PET-OMat-S (machine-learned potential) gives trigonal Ge<sub>5</sub>Si (space group P3m1, trigonal) (+0.8% [0001] uniaxial strain) an energy relative to the unstrained cell of 0.578 meV/atom and a uniaxial stress, positive in tension of 1.007 GPa.
PBEsol gives tetragonal BaO<sub>4</sub>Pb<sub>3</sub> (space group I4mm, tetragonal) (+1.5% [100] uniaxial strain, lateral dimensions fixed) an energy relative to the unstrained cell of 1.620 meV/atom and a uniaxial stress, positive in tension of 1.673 GPa.
PET-OMAD-S+D3(BJ) (machine-learned potential) gives monoclinic ordered Sc<sub>0.5</sub>In<sub>0.25</sub>Ga<sub>0.25</sub>N (space group P2/m, monoclinic) (+0.8% equibiaxial strain in (001)) an energy relative to the unstrained cell of 1.934 meV/atom and a mean in-plane stress, positive in tension of 3.516 GPa.
SevenNet-l3i5 (machine-learned potential) predicts that trigonal Al<sub>2</sub>GaN<sub>2</sub>P (space group P3m1, trigonal) (-0.75% [11-20] uniaxial strain) has an energy relative to the unstrained cell of 0.259 meV/atom and a uniaxial stress, positive in tension of -0.814 GPa.
rev-vdW-DF2 gives 3R-S<sub>2</sub>W (-1.2% [1-100] uniaxial strain) an energy relative to the unstrained cell of 2.022 meV/atom and a uniaxial stress, positive in tension of -2.808 GPa.
r²SCAN gives orthorhombic Ag<sub>2</sub>O<sub>3</sub> (space group Fdd2, orthorhombic) (-3% equibiaxial strain in (100)) an energy relative to the unstrained cell of 12.88 meV/atom and a mean in-plane stress, positive in tension of -5.681 GPa.
PBEsol gives trigonal CsH<sub>6</sub>InLiRb (space group P3m1, trigonal) (-0.8% equibiaxial strain in (0001)) an energy relative to the unstrained cell of 0.316 meV/atom and a mean in-plane stress, positive in tension of -0.394 GPa.
Tersoff (force field) predicts that orthorhombic GeSi<sub>2</sub> (space group Imma, orthorhombic) (-1% [010] uniaxial strain) has an energy relative to the unstrained cell of 0.950 meV/atom and a uniaxial stress, positive in tension of -1.446 GPa.
PBEsol predicts that monoclinic ordered InSb<sub>0.75</sub>P<sub>0.25</sub> (space group Cm, monoclinic) (-1% [001] uniaxial strain) has an energy relative to the unstrained cell of 0.496 meV/atom and a uniaxial stress, positive in tension of -0.536 GPa.
SevenNet-l3i5 (machine-learned potential) predicts that tetragonal Pd<sub>3</sub>Pt<sub>2</sub> (space group I4/mmm, tetragonal) (+0.5% equibiaxial strain in (110)) has an energy relative to the unstrained cell of 0.357 meV/atom and a mean in-plane stress, positive in tension of 0.723 GPa.
rVV10 predicts that montroydite (HgO) (space group Pnma) (-2% biaxial strain in the (001) plane) has an energy relative to the unstrained cell of 3.452 meV/atom and a mean in-plane stress, positive in tension of -1.603 GPa.
SevenNet-l3i5 (machine-learned potential) gives tetragonal Co<sub>2</sub>NbSi<sub>2</sub> (space group I4/mmm, tetragonal) (+0.8% equibiaxial strain in (100)) an energy relative to the unstrained cell of 0.928 meV/atom and a mean in-plane stress, positive in tension of 1.446 GPa.
MS2 predicts that SnSi7 (space group R3) (+1.5% biaxial strain in the (0001) plane) has an energy relative to the unstrained cell of 4.639 meV/atom and a mean in-plane stress, positive in tension of 2.548 GPa.
r²SCAN gives NiAs-type ScTe (-2% [1-100] uniaxial strain) (remark: doubtful) an energy relative to the unstrained cell of 2.062 meV/atom.
MACE-MPA-0 (machine-learned potential) gives Ti3GaC (space group Cmcm) (-2.4% uniaxial strain along [001], other dimensions held) an energy relative to the unstrained cell of 6.347 meV/atom and a uniaxial stress, positive in tension of -6.110 GPa.
LDA predicts that trigonal AsB<sub>6</sub>P<sub>2</sub>Sb<sub>3</sub> (space group P3m1, trigonal) (-2.4% equibiaxial strain in (10-10)) has an energy relative to the unstrained cell of 18.41 meV/atom and a mean in-plane stress, positive in tension of -8.464 GPa.
PBEsol gives β-AgAlO<sub>2</sub> (+4.5% [001] uniaxial strain) an energy relative to the unstrained cell of 10.28 meV/atom and a uniaxial stress, positive in tension of 6.103 GPa.
rev-vdW-DF2 predicts that wurtzite InN (space group P6<sub>3</sub>mc, hexagonal) ([1-100]–[0001] shear strain: +1.5%) has an energy relative to the unstrained cell of 0.494 meV/atom and a shear stress of 0.659 GPa.
r2SCAN+D3(BJ) predicts that trigonal ordered Hf<sub>0.25</sub>Zr<sub>0.25</sub>Ti<sub>0.5</sub>S<sub>2</sub> (space group P3m1, trigonal) (-3% [11-20] uniaxial strain, lateral dimensions fixed) has an energy relative to the unstrained cell of 9.341 meV/atom and a uniaxial stress, positive in tension of -4.938 GPa.
r²SCAN gives Sc2InAlN4 (space group P2/m) (+1.2% uniaxial strain along [100]) an energy relative to the unstrained cell of 1.533 meV/atom and a uniaxial stress, positive in tension of 3.882 GPa.
MACE-MPA-0 (machine-learned potential) gives Sr2Fe2OS2Cl2 (space group I4/mmm) (+1% uniaxial strain along [001]) an energy relative to the unstrained cell of 0.457 meV/atom and a uniaxial stress, positive in tension of 0.723 GPa.
PBEsol gives hexagonal Mg<sub>2</sub>O<sub>3</sub>Zn (space group P-6m2, hexagonal) (-1% equibiaxial strain in (0001)) an energy relative to the unstrained cell of 1.952 meV/atom and a mean in-plane stress, positive in tension of -2.679 GPa.
PBEsol predicts that orthorhombic O<sub>3</sub>W (space group Pbcn, orthorhombic) (+1% [100] uniaxial strain, lateral dimensions fixed) has an energy relative to the unstrained cell of 0.289 meV/atom and a uniaxial stress, positive in tension of 0.673 GPa.
PET-OMAD-S (machine-learned potential) gives tetragonal PbS<sub>2</sub> (space group I4/mcm, tetragonal) (+3.6% [100] uniaxial strain, lateral dimensions fixed) an energy relative to the unstrained cell of 7.037 meV/atom and a uniaxial stress, positive in tension of 2.615 GPa.
PET-MAD-S 1.6 (machine-learned potential) gives TiGeO4 (space group Cmmm) (+0.75% uniaxial strain along [001]) an energy relative to the unstrained cell of 0.669 meV/atom and a uniaxial stress, positive in tension of 2.933 GPa.
MACE-MPA-0 (machine-learned potential) predicts that tetragonal Ag<sub>2</sub>AlBS<sub>4</sub> (space group I-4, tetragonal) (+0.75% equibiaxial strain in (001)) has an energy relative to the unstrained cell of 0.535 meV/atom and a mean in-plane stress, positive in tension of 0.595 GPa.
LDA gives tetragonal GeLi<sub>2</sub>MgTe<sub>4</sub> (space group I-4, tetragonal) (ε<sub>biax</sub> = +2% in the (001) plane, all other strains zero) an energy relative to the unstrained cell of 4.212 meV/atom and a mean in-plane stress, positive in tension of 1.071 GPa.
r2SCAN+rVV10+SOC gives orthorhombic BaN<sub>8</sub>OSi<sub>6</sub> (space group Imm2, orthorhombic) (-3.6% equibiaxial strain in (001)) an energy relative to the unstrained cell of 44.90 meV/atom and a mean in-plane stress, positive in tension of -17.48 GPa.
SevenNet-0 (machine-learned potential) predicts that trigonal Al<sub>3</sub>CoCuNi (space group P3m1, trigonal) (ε<sub>biax</sub> = +1.6% in the (11-20) plane, all other strains zero) has an energy relative to the unstrained cell of 6.135 meV/atom and a mean in-plane stress, positive in tension of 4.756 GPa.
r2SCAN+rVV10 gives Sr2AsCl (space group R-3m) (+1% biaxial strain in the (0001) plane) an energy relative to the unstrained cell of 1.300 meV/atom and a mean in-plane stress, positive in tension of 0.673 GPa.
EAM (force field) predicts that tetragonal Ag<sub>4</sub>Pd<sub>4</sub>Pt (space group I4/mmm, tetragonal) (+1% [001] uniaxial strain) has an energy relative to the unstrained cell of 0.329 meV/atom and a uniaxial stress, positive in tension of 0.694 GPa.
r²SCAN gives MoN2 (space group P63/mmc) (+2.4% uniaxial strain along [1-100], other dimensions held) an energy relative to the unstrained cell of 8.835 meV/atom and a uniaxial stress, positive in tension of 12.20 GPa.